Formula, Space group, Case, Method, Surface energy γ [J/m^2]
LiPdCu, P4mm, (110) surface, r2SCAN, 1.19
Hf3Ge, P42/n, (211) facet, r2SCAN+rVV10, 2.30
Li2SrSnTe4, I-42m, (110) facet, r2SCAN, 0.31
MgCu2Ga3, Immm, (103) facet, r2SCAN, 1.02